| compound | case | functional | remark | static dielectric constant perpendicular to c at fixed strain | ε_zz (static, z ∥ c) at constant strain |
|---|---|---|---|---|---|
| Y-doped wurtzite GaN with Y on 33.3% of cation sites | (0001) film at 0% biaxial strain, one quasi-random Ga32Y16N48 cell | DFT-r2SCAN | not checked against measurements | 11.66 | 15.17 |
| Y-doped wurtzite Al₀.₆₇Sc₀.₃₃N with Y on 8.33% of cation sites | (0001) film at +3% biaxial strain, one quasi-random Al28Sc16Y4N48 cell | r2SCAN+rVV10 | not checked against measurements | 10.56 | 17.70 |
| Ca/Zr co-substituted wurtzite Al₀.₇₅Sc₀.₂₅N with cation-site fractions of 2.08% Ca and 2.08% Zr | stress-free, one quasi-random Al34Sc12ZrCaN48 cell | r2SCAN+rVV10 | - | 9.34 | 12.41 |
| wurtzite AlN with Zn on 8.33% of the cation sites and Hf on 8.33% of the cation sites | (0001) film at -3% biaxial strain, one quasi-random Al40Zn4Hf4N48 cell | DFT (LDA) | not checked against measurements | 8.61 | 10.87 |
| Ge-doped wurtzite Zn₀.₆₇Mg₀.₃₃O with Ge on 2.08% of cation sites and charge-compensating vacancies on 2.08% of cation sites | stress-free, one quasi-random Zn30Mg16GeO48 cell | DFT-r2SCAN | not checked against measurements | 7.50 | 8.61 |
| Mg/Hf co-substituted wurtzite GaN with cation-site fractions of 12.5% Mg and 12.5% Hf | stress-free, one quasi-random Ga36Mg6Hf6N48 cell | DFT (LDA) | not checked against measurements | 10.28 | 12.62 |
| Ca-doped wurtzite ZnO with Ca on 8.33% of cation sites | (0001) film at +1% biaxial strain, one quasi-random Zn44Ca4O48 cell | DFT-r2SCAN | not checked against measurements | 8.83 | 10.15 |
| wurtzite Al0.67Sc0.33N with Zn on 4.17% of the cation sites and Ti on 4.17% of the cation sites | stress-free, one quasi-random Al28Sc16Ti2Zn2N48 cell | DFT-HSE06 | - | 9.65 | 13.86 |
| wurtzite AlN with Be on 8.33% of the cation sites and O on 8.33% of the anion sites | stress-free, one quasi-random Al44Be4N44O4 cell | DFT-HSE06 | - | 7.78 | 9.09 |
| Si/C co-substituted wurtzite Al₀.₇₅Sc₀.₂₅N (4.17% of cation sites Si, 4.17% of anion sites C) | stress-free, one quasi-random Al34Sc12Si2C2N46 cell | DFT-r2SCAN | - | 9.29 | 12.52 |
| wurtzite AlN with La on 25% of the cation sites, with the dopants confined to every second basal plane | stress-free, Al36La12N48 cell | r2SCAN+rVV10 | - | 13.55 | 12.66 |
| Ca/Ti co-substituted wurtzite AlN with cation-site fractions of 12.5% Ca and 12.5% Ti | stress-free, one quasi-random Al36Ca6Ti6N48 cell | DFT (LDA) | - | 10.08 | 12.27 |
| B-doped wurtzite Al₀.₇₅Sc₀.₂₅N with B on 4.17% of cation sites | stress-free, one quasi-random Al34Sc12B2N48 cell | DFT-HSE06 | - | 9.25 | 12.46 |
| Mg/O co-substituted wurtzite AlN (2.08% of cation sites Mg, 2.08% of anion sites O) | stress-free, one quasi-random Al47MgN47O cell | DFT (LDA) | - | 8.03 | 9.56 |
| wurtzite AlN with Mg on 8.33% of the cation sites and Hf on 8.33% of the cation sites | stress-free, one quasi-random Al40Mg4Hf4N48 cell | r2SCAN+rVV10 | - | 8.32 | 10.76 |
| hexagonal wurtzite AlN containing scandium on 25% of cation sites, arranged as whole columns along [0001] | stress-free, Al36Sc12N48 cell | DFT-r2SCAN | - | 9.14 | 11.80 |
| Be/Hf co-substituted wurtzite AlN with cation-site fractions of 4.17% Be and 4.17% Hf | stress-free, one quasi-random Al44Be2Hf2N48 cell | DFT (LDA) | - | 8.48 | 10.24 |
| Zn/Zr co-substituted wurtzite AlN with cation-site fractions of 16.7% Zn and 16.7% Zr | stress-free, one quasi-random Al32Zn8Zr8N48 cell | DFT (LDA) | - | 10.47 | 14.53 |
| wurtzite ZnO with Sr on 25% of the cation sites | stress-free, one quasi-random Zn36Sr12O48 cell | DFT (LDA) | not checked against measurements | 9.88 | 11.22 |
| Be/Ge co-substituted wurtzite GaN with cation-site fractions of 8.33% Be and 8.33% Ge | stress-free, one quasi-random Ga40Be4Ge4N48 cell | r2SCAN+rVV10 | not checked against measurements | 9.75 | 10.92 |
| wurtzite Al0.75Sc0.25N with Ga on 16.7% of the cation sites | (0001) film at +2% biaxial strain, one quasi-random Al28Sc12Ga8N48 cell | DFT-PBEsol | not checked against measurements | 10.26 | 14.27 |
| wurtzite Al0.67Sc0.33N with Ca on 2.08% of the cation sites and O on 2.08% of the anion sites | stress-free, one quasi-random Al31Sc16CaN47O cell | DFT-HSE06 | - | 9.28 | 13.15 |
| Ga/La co-substituted wurtzite AlN with cation-site fractions of 12.5% Ga and 12.5% La | stress-free, one quasi-random Al36Ga6La6N48 cell | r2SCAN+rVV10 | - | 10.80 | 12.73 |
| In-doped wurtzite Al₀.₇₅Sc₀.₂₅N with In on 12.5% of cation sites | stress-free, one quasi-random Al30Sc12In6N48 cell | DFT-r2SCAN | - | 9.51 | 12.22 |